DFT results

Calculations on NbTeSeI₂ (space group C2/m) with r²SCAN+rVV10 yield a shortest Te–Se distance of 2.47 Å, a shortest Nb–Se distance of 2.62 Å and a shortest Nb–I distance of 2.99 Å.
With DFT-r2SCAN, we obtain for CaPdF4 (space group I4/mcm) a shortest Pd–F distance of 1.99 Å and a shortest Ca–F distance of 2.36 Å.
Calculations on ThS₂Br₂ (space group P1̄) with r²SCAN+rVV10 yield a NN S–S separation of 2.09 Å, a shortest Th–S distance of 2.82 Å and a shortest Th–Br distance of 2.93 Å.
With DFT-r2SCAN, we obtain for Ta₄GaC₃ (space group P6₃/mmc) a shortest Ta–C distance of 2.17 Å and a shortest Ta–Ga distance of 2.82 Å.
With r²SCAN+rVV10, we obtain for BaSeS (space group Cmcm) a shortest Se–S distance of 2.28 Å and a shortest Ba–S distance of 3.21 Å.
Calculations on ZnWO₄ (zinc tungsten oxide) (space group C2/c) with r²SCAN+rVV10 yield a shortest W–O distance of 1.77 Å and a shortest Zn–O distance of 1.94 Å.
Calculations on PuIBr (space group C2/m) with r²SCAN+rVV10 yield a shortest Pu–Br distance of 2.95 Å and a shortest Pu–I distance of 3.15 Å.
With DFT-r2SCAN, we obtain for Ag₃Sn₂Si₃P₆ (space group I4̄3m) a shortest Si–P distance of 2.26 Å, a shortest Ag–P distance of 2.61 Å and a shortest Sn–P distance of 2.62 Å.
With DFT-r2SCAN, we obtain for ThRu₂Si₂ (space group I4/mmm) a shortest Ru–Si distance of 2.39 Å and a shortest Th–Ru distance of 3.22 Å.
With DFT-r2SCAN, we obtain for Bi2FeSbO8 (space group Cmmm) a shortest Fe–O distance of 1.92 Å, a shortest Sb–O distance of 1.99 Å and a shortest Bi–O distance of 2.21 Å.
Calculations on CuGe2As3 (space group Imm2) with DFT-r2SCAN yield a shortest Cu–As distance of 2.34 Å and a shortest Ge–As distance of 2.42 Å.
Calculations on SrRuGe (space group P4/nmm) with r²SCAN+rVV10 yield a shortest Ru–Ge distance of 2.49 Å and a shortest Sr–Ru distance of 3.13 Å.